| Crystal | Space group | Theory | Remark | Relative total energy (Pm3̄m phase taken as zero) [meV per atom] |
|---|---|---|---|---|
| PbTiO₃ | I4/mcm | TPSS | doubtful: it includes the strain energy of another functional's geometry | -0.45 |